DFT results

Compound & System & Theory & Remark & Mean adsorption energy per H atom relative to gaseous ½ H$_{2}$, negative if exothermic [eV] \\
\hline
Ru(10$\bar{1}$0) surface bearing a layer of atomic H & 10.1 × 10¹⁴ H atoms/cm² & rev-vdW-DF2 & this method missed its lab check on pure metals & -0.56 \\